First-principles data

r2SCAN with a full core hole run on amorphous InGaZnO4, O atom (neighbours Ga at 1.83 Å (which has 4 O), Zn at 1.90 Å (4 O), In at 2.17 Å (5 O)), quenched, defect-free, sample ID 4, 1 eV broadening applied, energy calibrant: measured ZnO peak (remark: such values missed their lab check; a learned potential made the glass) finished: O K-edge absorption onset at a cross section of 0.25 Mb = 532.06 eV, intensity-weighted mean energy of the O K-edge absorption (528–548 eV) = 538.19 eV, O K-edge XAS peak position (1st of 3 peaks) = 535.0 eV, absorption peak position E_peak at the O K edge (peak 2 of 3) = 537.3 eV, O K-edge XAS peak energy E_peak (3rd of 3) = 545.4 eV